First-principles data

* Ni6GaGe (Fm-3m): r²SCAN unscreened Drude plasma energy 2.88 eV, lowest plasmon excitation energy 18.06 eV, Q_LSP (−ε′/ε″) at 633 nm 0.47, solar energy absorption of an opaque layer 33 %, luminous transmittance of a 10 nm thick film 19 %, ⟨ε2^inter⟩ (800–2500 nm) 62
* CrTeBr (P3m1): r²SCAN+rVV10 elastic constant C11 82.8 GPa, elastic constant C12 20.6 GPa, elastic constant C13 10.2 GPa, elastic constant C33 27.0 GPa, elastic constant C44 7.0 GPa, elastic constant C14 -3.1 GPa
* Nb3TeI6Br (P3m1, trigonal): r²SCAN+rVV10 mean Bader effective charge QB of Nb 1.26 e, mean Bader effective charge QB of Te -0.50 e, mean Bader effective charge QB of I -0.44 e, mean Bader effective charge QB of Br -0.63 e
* cobalt nickel copper nitride (Co2NiCuN) (P4/mmm, tetragonal): r²SCAN unsigned quadrupole coupling constant (QCC) of Ni 17.7 MHz, highest pure quadrupole resonance frequency of nickel 8.83 MHz, electric field gradient Vzz at Cu 0.21 ×10²¹ V/m², ηQ(Cu) 0.00, unsigned quadrupole coupling constant (QCC) of Cu 1.11 MHz, highest pure quadrupole resonance frequency of copper 0.555 MHz
* Sc5Rh3 intermetallic (Cmmm, orthorhombic): r²SCAN optical reflectivity R at 450 nm 46 %, optical reflectivity R at 550 nm 46 %, optical reflectivity R at 633 nm 52 %, optical reflectivity R at 650 nm 53 %
* HfVCAs (P-3m1, trigonal): r²SCAN electric field gradient Vzz at Hf 3.18 ×10²¹ V/m², ηQ(Hf) 0.00, unsigned quadrupole coupling constant (QCC) of Hf 259 MHz, highest pure quadrupole resonance frequency of hafnium 55.6 MHz, electric field gradient Vzz at V 0.15 ×10²¹ V/m², ηQ(V) 0.00
* lanthanum platinum gold boride (LaPt3AuB) (P6/mmm, hexagonal): r²SCAN plasma energy 4.41 eV, root-mean-square Fermi velocity 6.08 ×10⁵ m/s, electrical resistivity times electron MFP 16.3 ×10⁻¹⁶ Ω m², min. plasma freq. 3.90 eV, maximum Drude plasma frequency 5.30 eV, best-axis ρλ 13.0 ×10⁻¹⁶ Ω m²
* Nb2Co3Ir3 (Pm): r²SCAN volume per atom 14 Å³/atom